According to PBE+U, rhombohedral Li8CrO6 in R-3 has a largest local spin magnetic moment μ_spin of 2.033 μ_B.